Computed values

HfGeTe3 in Pnma by r²SCAN+rVV10 => number of electrons in occupied 5d states per Hf atom 2.8, number of electrons in occupied 4s states per Ge atom 1.9, VBM-referenced center of mass of the occupied Ge 4s partial DOS -7.44 eV, number of electrons in occupied 4p states per Ge atom 2.1, number of electrons in occupied 5s states per Te atom 1.8, VBM-referenced center of mass of the occupied Te 5s partial DOS -11.25 eV
Cd5SrCl12 in C2/m by r²SCAN+rVV10 => number of electrons in occupied 4d states per Cd atom 10, VBM-referenced center of mass of the occupied Cd 4d partial DOS -6.35 eV, number of electrons in occupied 3p states per Cl atom 5.7, VBM-referenced center of mass of the occupied Cl 3p partial DOS -1.28 eV
C18H12F4I2N2 in P-1 by r²SCAN+rVV10 => number of electrons in occupied 5p states per I atom 4.8, VBM-referenced center of mass of the occupied I 5p partial DOS -1.56 eV, number of electrons in occupied 2p states per F atom 5.2, VBM-referenced center of mass of the occupied F 2p partial DOS -6.36 eV
LiSb2F7 in Pnma by r²SCAN+rVV10 => number of electrons in occupied 5s states per Sb atom 1.6, VBM-referenced center of mass of the occupied Sb 5s partial DOS -4.93 eV, number of electrons in occupied 5p states per Sb atom 1.2, VBM-referenced center of mass of the occupied Sb 5p partial DOS -3.67 eV, number of electrons in occupied 2p states per F atom 5.6, VBM-referenced center of mass of the occupied F 2p partial DOS -3.29 eV
GaCuY4 in C2/c by r²SCAN => number of electrons in occupied 4p states per Ga atom 2.6, band center ε_4p − E_F of occupied Ga states -1.52 eV
Y2Cu4GaAl3 in P-4m2 by r²SCAN => number of electrons in occupied 4p states per Ga atom 2.6, band center ε_4p − E_F of occupied Ga states -3.06 eV, number of electrons in occupied 3p states per Al atom 2.5, band center ε_3p − E_F of occupied Al states -2.67 eV
Sr3GdRhO6 in R-3c by r²SCAN => number of electrons in occupied 2p states per O atom 5.1, VBM-referenced center of mass of the occupied O 2p partial DOS -2.98 eV
Ag5NpCl12 in P-1 by r²SCAN+rVV10 => number of electrons in occupied 4d states per Ag atom 9.7, VBM-referenced center of mass of the occupied Ag 4d partial DOS -2.77 eV, number of electrons in occupied 6d states per Np atom 2.1, number of electrons in occupied 5f states per Np atom 3.9, VBM-referenced center of mass of the occupied Np 5f partial DOS -1.03 eV, number of electrons in occupied 3p states per Cl atom 5.4
LaGaPoO6 in P-31c by r²SCAN => number of electrons in occupied 4p states per Ga atom 0.7, VBM-referenced center of mass of the occupied Ga 4p partial DOS -3.01 eV, number of electrons in occupied 6p states per Po atom 1.3, VBM-referenced center of mass of the occupied Po 6p partial DOS -4.22 eV, number of electrons in occupied 2p states per O atom 4.9, VBM-referenced center of mass of the occupied O 2p partial DOS -1.66 eV
Ni2YSr3O8 in Amm2 by r²SCAN+U => number of electrons in occupied 4d states per Y atom 1.2, band center ε_4d − E_F of occupied Y states -2.50 eV, number of electrons in occupied 3d states per Ni atom 8.0, band center ε_3d − E_F of occupied Ni states -3.79 eV, number of electrons in occupied 2p states per O atom 5.1, band center ε_2p − E_F of occupied O states -2.25 eV
C10H9N3O3 in P-1 by r²SCAN+rVV10 => number of electrons in occupied 2p states per C atom 2.7, VBM-referenced center of mass of the occupied C 2p partial DOS -4.61 eV, number of electrons in occupied 1s states per H atom 0.6, VBM-referenced center of mass of the occupied H 1s partial DOS -5.61 eV, number of electrons in occupied 2p states per O atom 4.7, VBM-referenced center of mass of the occupied O 2p partial DOS -3.56 eV
InIr2B in Imm2 by r²SCAN => number of electrons in occupied 5d states per Ir atom 7.9, band center ε_5d − E_F of occupied Ir states -3.33 eV, number of electrons in occupied 5s states per In atom 1.0, band center ε_5s − E_F of occupied In states -6.82 eV, number of electrons in occupied 5p states per In atom 2.1, band center ε_5p − E_F of occupied In states -4.33 eV
PtPd7Mg4 in P-1 by r²SCAN => number of electrons in occupied 4d states per Pd atom 9.5, band center ε_4d − E_F of occupied Pd states -2.69 eV, number of electrons in occupied 5d states per Pt atom 9.3, band center ε_5d − E_F of occupied Pt states -2.84 eV
CsInNpSe3 in P21/m by r²SCAN+rVV10 => number of electrons in occupied 5f states per Np atom 4.1, band center ε_5f − E_F of occupied Np states -1.00 eV, number of electrons in occupied 4p states per Se atom 4.6, band center ε_4p − E_F of occupied Se states -2.72 eV
Sn2Ru2BaB in P4/mmm by r²SCAN => number of electrons in occupied 5p states per Sn atom 2.8, band center ε_5p − E_F of occupied Sn states -3.13 eV, number of electrons in occupied 2p states per B atom 2.2, band center ε_2p − E_F of occupied B states -3.96 eV
EuRbCs2F6 in P21/c by r²SCAN => number of electrons in occupied 4f states per Eu atom 6.1, VBM-referenced center of mass of the occupied Eu 4f partial DOS -0.61 eV, number of electrons in occupied 2p states per F atom 5.7, VBM-referenced center of mass of the occupied F 2p partial DOS -2.49 eV